[HSE06 at r2SCAN's lattice] B1 MgO, (B_Mg–V_O) defect complex, charge +1, Cs symmetry: mean distance from B to 2 O neighbours (for the defect's B) = 1.415 Å